When inward diffusion of H at the Si-terminated ZrSi2(021) surface (axes c < a < b, 1.6 H atoms/nm², from its most stable site up to 2.58 Å deep to that 2.58 to 5.16 Å deep, no tunneling) is calculated with rev-vdW-DF2 + harmonic transition-state theory (remark: not checked against measurements), the lg(k/s⁻¹) at 200 °C is 7.5, the lg(k/s⁻¹) at 300 °C is 8.5 and the lg(k/s⁻¹) at 400 °C is 9.2.